Calculated properties

We ran DFT-HSE06 on Br3Cl in Pma2 and found that its computed direct band gap is 2.98 eV.
We ran DFT-HSE06 on Ca₂GeI₆ in R3̄, No. 148 and found that its computed direct band gap is 4.08 eV.
When KSb₃O₄I₂ in P1, No. 1 is calculated with DFT-HSE06, the computed direct band gap is 3.07 eV.
We ran r2SCAN+rVV10 on La₂AsO₄(N₃) in P1̄, No. 2 and found that its computed direct band gap is 4.13 eV.
We ran DFT-HSE06 on ThHfTe₄I₄ in C2, No. 5 and found that its computed direct band gap is 1.35 eV.
When Ba₃Ge₂O₄Te₃ in R3m, No. 160 is calculated with DFT-HSE06, the computed direct band gap is 2.15 eV. As measured, Ba3Ge2O4Te3 (R3m) has a band gap of 2.08 eV (trigonal).
When As₈O₁₃ in R3m, No. 160 is calculated with DFT-r2SCAN, the computed direct band gap is 4.55 eV.
When Sr₄PbSn in P2₁/m, No. 11 is calculated with DFT-HSE06, the computed direct band gap is 0.50 eV.
When Na₃Li₂IO₆ in C2/m, No. 12 is calculated with DFT-HSE06, the computed direct band gap is 4.39 eV.
We ran DFT-HSE06 on Na₂TiBr₆ in R3̄, No. 148 and found that its computed direct band gap is 2.65 eV.
When Pb2GeSe3 in P-3m1 is calculated with DFT-HSE06, the computed direct band gap is 0.50 eV.
We ran DFT-HSE06 on KLi₄Bi₂I in P4/mmm, No. 123 and found that its computed direct band gap is 0.57 eV.